When TlNa3F6 in P21/c, #14 is calculated with r²SCAN+rVV10, averaged at 300 K, the mean hole effective mass mh* is 23.76 m0.
We ran r²SCAN, averaged at 300 K, over all directions on Al2Cu2TeS3 in C2, #5 and found that its mean hole effective mass mh* is 0.90 m0.
When calcite-type InBO3 is calculated with r²SCAN+rVV10, averaged at 300 K, the mean hole effective mass mh* is 1.73 m0.
We ran r²SCAN+rVV10, averaged at 300 K on SbO5As in P212121, #19 and found that its mean hole effective mass mh* is 7.37 m0.
When ZnCl2 in P42/mnm, #136 is calculated with r²SCAN+rVV10, averaged at 300 K, the mean hole effective mass mh* is 1.71 m0.
We ran r²SCAN, averaged at 300 K, over all directions on CaSnF6 in P42/m and found that its mean hole effective mass mh* is 4.55 m0.
We ran r²SCAN+rVV10, without spin-orbit coupling, averaged at 300 K, over all directions on RbKBiBO6C in R-3m, #166 and found that its mean hole effective mass mh* is 2.31 m0.
We ran r²SCAN+rVV10, averaged at 300 K on Li2TeO4 in P21/c, #14 and found that its mean hole effective mass mh* is 2.12 m0.